Calculated properties

the reaction CH3CH* → CH3C* + H* on Ni/Si-terminated NiSi(010) (axes b < a < c) / rev-vdW-DF2 (remark: not checked against measurements) / surface reaction energy ΔE, each adsorbate in its own cell: 0.23 eV
reaction Ni(Me-amd)* + H* → Ni* + HMe-amd* on Al-terminated Ni2Al3(10-11), HMe-amd: N,N'-dimethylacetamidine, Me-amd: N,N'-dimethylacetamidinate / optB88-vdW//rev-vdW-DF2 (remark: this method puts whole depositions too far uphill) / surface reaction energy ΔE, each adsorbate in its own cell: 0.34 eV
reaction Ru(C6H6)(chd)* + O* → Ru(C6H6)* + cyclo[CH(O)CH2CH2CHCHCH]* on Ru(10-11), chd: 1,3-cyclohexadiene / r2SCAN+rVV10//rev-vdW-DF2 (remark: this method puts whole depositions too far uphill; an adsorbate's ring lies on the surface, and has nearly left its metal) / surface reaction energy ΔE, each adsorbate in its own cell: -2.32 eV
the reaction MoO(OH)Br2* + H* → MoOBr2* + H2O* on Si-terminated Mo5Si3(110) / RPBE//rev-vdW-DF2 (remark: this method puts whole depositions too far uphill) / surface reaction energy ΔE, each adsorbate in its own cell: 0.87 eV
otherwise clean Ge(001) surface in its 2×1 reconstruction under −1.5% in-plane strain, reaction BH2* → BH* + H* (decomposition of an adsorbed fragment; the group's H moves to a surface Ge atom that is three or more bonds from its site, and its B atom bonds to a surface Ge atom that is two bonds from its site) at the two atoms of one dimer (Ge-BH2 and Ge-H), 2.48 nm² surface cell / rev-vdW-DF2//r2SCAN+rVV10 (remark: not checked against measurements; a state with two lone dangling bonds may have a lower, spin-polarized form; the surface rearranged as it relaxed) / reaction energy ΔE: 0.77 eV
reaction Ti(CH3)(Cp)* → Ti(Cp)* + CH3* on Si/Ti-terminated C54-TiSi2(131) (axes a < b < c) / rev-vdW-DF2 (remark: this method puts whole depositions too far uphill) / surface reaction energy ΔE, each adsorbate in its own cell: 0.67 eV
Si0.5Ge0.5(100)-(2×1), with one Cl on each dimer atom, etch step (*Ge)(*Si)(*SiCl)GeCl + H(g) → (*Ge)(*Si)GeHCl + *SiCl• (H• breaking the Ge-Si dimer bond, from the Ge side), at a site with one Ge that starts bonded to Cl at 2.16, Si at 2.41, Si at 2.47 and Ge at 2.44 Å, whose 2.47 Å bond breaks, 1.22 nm² cell / HSE06-D3(BJ)//r2SCAN+rVV10 (remark: not checked against measurements; one random arrangement of the alloy) / ΔE_rxn from isolated reactants to product: -1.18 eV
Si-rich a-SiN:H with 13 at.% H (Si52N56H16 model), reaction Si-H + H2 → Si-H + H2 of one molecule with one Si-H bond, for a 1.46 Å Si–H bond picked as representative, Si environment 1 H + 2 N + 1 Si, leaving H attached to 1 Si / PBE0-D3(BJ) on r2SCAN+rVV10 geometries (remark: the same calculation in r2SCAN+rVV10 missed its lab check on reaction energies; the glass is a bond-switching model; an exchange, so it measures only a rearrangement of the glass) / ΔE_r (free gas + empty glass → reacted glass + free gaseous byproduct, < 0 if favorable): 0.00 eV
reaction Ni(tmeda)Cl2* → Ni(tmeda)Cl* + Cl* on Al-terminated NiAl(100), tmeda: tetramethylethylenediamine / r2SCAN+rVV10//rev-vdW-DF2 (remark: this method puts whole depositions too far uphill; may be bound too weakly, as this method favours another spin) / surface reaction energy ΔE, each adsorbate in its own cell: -0.29 eV
otherwise clean AlAs(110) surface, reaction PH2* → PH* + H* (decomposition of an adsorbed fragment; the group's H moves to a surface Al atom that is two bonds from its site, and its P atom bonds to a surface As atom that is three or more bonds from its site) at two bonded surface atoms (Al-PH2 and As-H), 1.36 nm² supercell / RPBE//r2SCAN+rVV10 (remark: not checked against measurements) / ΔE: 0.77 eV / reaction energy (to the product, at the best site found): 0.46 eV
the reaction CHCHCCH(O)CH2CH2CC* + O* → CHCHCCH(O)CH2CHCC* + OH* on Rh(100) / r2SCAN+rVV10//rev-vdW-DF2 (remark: not checked against measurements) / surface reaction energy ΔE, each adsorbate in its own cell: 0.48 eV
decomposition of surface-bound BHF to surface-bound BF and hydrogen adatom on Ir(100) / r2SCAN+rVV10//rev-vdW-DF2 (remark: not checked against measurements) / surface reaction energy ΔE, each adsorbate in its own cell: -1.91 eV